the aqueous cleavage of the Si-Si bond of Si(OSiH3)2(SiH3)-SiH3 (a cluster model of silicon under its native oxide) by F⁻ (associative attack at 1 molar etchant, with 3 more water molecules included explicitly) was studied in LC-ωPBE-D3(BJ)/SMD//B3LYP-D4 (remark: this method missed its lab check), where its G_rel of the reactant complex (RC) at 25 °C, with the infinitely separated reactants set to zero equals 34.9 kJ mol⁻¹, its free energy of intermediate 1 (adduct) at 25 °C with respect to the separated reactants equals 36.6 kJ mol⁻¹, its Gibbs free energy of TS2 (Si–Si bond cleavage) relative to the separated reactants at 25 °C equals 68.1 kJ mol⁻¹, its Gibbs free energy change at 25 °C from the separated reactants to the second intermediate, with the bond broken and a new group bonded to the central atom equals 64.5 kJ mol⁻¹, its relative Gibbs energy of the third transition state (hydrogen transfer, 25 °C, separated reactants = 0) equals 76.2 kJ mol⁻¹ and its Gibbs free energy of the product complex relative to the separated reactants at 25 °C equals -71.2 kJ mol⁻¹.
aqueous Sn–N bond cleavage by H2O in Sn(OH)3-NHSn(OH)3 (oxidized Sn nitride surface cluster) (neat H₂O, hydrolytic route, 3 added explicit H₂O) was studied in ωB97M-V/SMD//B3LYP-D4 (remark: this method missed its lab check; includes the metal's uptake of water; the metal may hold too few waters; forms with a further bridge, which can be much lower, were left out), where its G_rel of the reactant complex (RC) at 25 °C, with the infinitely separated reactants set to zero equals -88.9 kJ mol⁻¹, its free energy change from the separate reactants to the Sn-N bond-breaking transition state at 25 °C equals -38.2 kJ mol⁻¹ and its Gibbs free energy of the product complex relative to the separated reactants at 25 °C equals -90.6 kJ mol⁻¹.
Within LC-ωPBE-D3(BJ)/SMD//B3LYP-D4, the aqueous cleavage of the Si-O bond of Si(OSiH3)2F-OSiH3 (a cluster model of SiO2) by water (helped by HF) (3 further explicit waters, etchant at 1 mol/L, associative path) (remark: this method missed its lab check) is found to have a G_rel of the reactant complex (RC) at 25 °C, with the infinitely separated reactants set to zero of 28.9 kJ mol⁻¹, a G(TS1) − G(separated reactants) for Si–O formation at 25 °C of 60.6 kJ mol⁻¹, a ΔG(INT) vs. separated reactants (adduct, 25 °C) of 49.9 kJ mol⁻¹, a free energy of the second transition state (Si–O bond breaking and 3 hydrogen transfers) with respect to the isolated reactants at 25 °C of 68.1 kJ mol⁻¹ and a Gibbs free energy of the product complex relative to the separated reactants at 25 °C of 37.8 kJ mol⁻¹.
the aqueous oxidation of the Si-Si bond of SiH2(SiH3)-SiH3 (a cluster model of silicon) by Cl2 (3 further explicit waters, etchant at 1 mol/L, one-step oxidation) was studied in ωB97M-V/SMD//B3LYP-D4 (remark: this method missed its lab check), where its G_rel of the reactant complex (RC) at 25 °C, with the infinitely separated reactants set to zero equals 26.0 kJ mol⁻¹, its Gibbs energy of the transition state relative to the separated reactants (Si-O forms, Si-Cl forms, Si-Si breaks, Cl-Cl breaks and 2 H transfers, 25 °C) equals 101.6 kJ/mol and its Gibbs free energy of the product complex relative to the separated reactants at 25 °C equals -353.5 kJ mol⁻¹.
Within ωB97M-V/C-PCM//B3LYP-D4, the aqueous cleavage of the Ge-O bond of GeCl(OH)2-OGeH3 (a cluster model of GeO2) by H2O2 (keeping its O-O bond) (3 further explicit waters, etchant at 1 mol/L, associative path) (remark: this method missed its lab check) is found to have a G_rel of the reactant complex (RC) at 25 °C, with the infinitely separated reactants set to zero of 18.7 kJ mol⁻¹, a Gibbs free energy of the first transition state (Ge-O bond formation and H transfer) relative to the separated reactants at 25 °C of 45.4 kJ mol⁻¹, a free energy of intermediate 1 (adduct) at 25 °C with respect to the separated reactants of 35.1 kJ mol⁻¹, a free energy of the hydrogen-transfer transition state TS2 with respect to the isolated reactants at 25 °C of 39.5 kJ mol⁻¹, a Gibbs energy ΔG of the 2nd intermediate (addition complex) relative to the infinitely separated reactants at 25 °C of 27.6 kJ mol⁻¹ and a ΔG‡ for Ge-O bond cleavage via TS3 measured from the separated reactants at 25 °C of 42.3 kJ mol⁻¹.
Within LC-ωPBE-D3(BJ)/SMD//B3LYP-D4, H3PO4-mediated Si–O bond cleavage of Si(OH)3-OH in water (associative attack at 1 molar etchant, with 3 more water molecules included explicitly) (remark: this method missed its lab check) is found to have a G_rel of the reactant complex (RC) at 25 °C, with the infinitely separated reactants set to zero of 15.5 kJ mol⁻¹, a G(TS1) − G(separated reactants) for Si–O formation at 25 °C of 55.5 kJ mol⁻¹, a free energy of intermediate 1 (adduct) at 25 °C with respect to the separated reactants of 49.9 kJ mol⁻¹, a free energy of the hydrogen-transfer transition state TS2 with respect to the isolated reactants at 25 °C of 59.8 kJ mol⁻¹, a Gibbs energy ΔG of the 2nd intermediate (addition complex) relative to the infinitely separated reactants at 25 °C of 44.8 kJ mol⁻¹ and a ΔG‡ for Si-O bond cleavage via TS3 measured from the separated reactants at 25 °C of 49.3 kJ mol⁻¹.
the aqueous cleavage of the Ge-F bond of Ge(OH)3-F by OH⁻ (3 further explicit waters, etchant at 1 mol/L, associative path) was studied in ωB97M-V/C-PCM//B3LYP-D4 (remark: this method missed its lab check), where its G_rel of the reactant complex (RC) at 25 °C, with the infinitely separated reactants set to zero equals -30.5 kJ mol⁻¹, its first transition-state Gibbs energy referenced to infinitely separated reactants (germanium–oxygen bond formation and 2 hydrogen transfers, 25 °C) equals -8.8 kJ mol⁻¹, its ΔG(INT) vs. separated reactants (adduct, 25 °C) equals -66.2 kJ mol⁻¹, its Gibbs free energy of TS2 (Ge–F bond cleavage) relative to the separated reactants at 25 °C equals -45.2 kJ mol⁻¹ and its Gibbs free energy of the product complex relative to the separated reactants at 25 °C equals -57.4 kJ mol⁻¹.
Ge–Ge bond scission by HF2⁻ in water for the germanium model cluster GeF3–GeH3 (associative attack at 1 molar etchant, with 3 more water molecules included explicitly) was studied in ωB97M-V/SMD//B3LYP-D4 (remark: this method missed its lab check), where its G_rel of the reactant complex (RC) at 25 °C, with the infinitely separated reactants set to zero equals 29.5 kJ mol⁻¹, its free energy of intermediate 1 (adduct) at 25 °C with respect to the separated reactants equals -1.5 kJ mol⁻¹, its ΔG(TS2, Ge–F formation + H transfer) vs. separated reactants at 25 °C equals 12.5 kJ mol⁻¹, its Gibbs energy ΔG of the 2nd intermediate (addition complex) relative to the infinitely separated reactants at 25 °C equals 11.1 kJ mol⁻¹, its Gibbs energy of the third transition state relative to the separated reactants (Ge-Ge breaks, 25 °C) equals 129.0 kJ/mol and its ΔG(isolated reactants → IM3) at 25 °C (bond broken and new group on the center in IM3) equals 115.0 kJ mol⁻¹.